Crystal  Space group  Theory  Result
CrNiCo4Al2  R-3m  HSE06  near-Fermi-level density of states (DOS, window half-width ≈ 0.2 eV) 0.300 states/eV per atom; spin polarization near E_F 25.58 %; maximum local spin moment 3.227 Bohr magnetons
Ru5RhPt2  P3m1  PBEsol  near-Fermi-level density of states (DOS, window half-width ≈ 0.2 eV) 1.016 states/eV per atom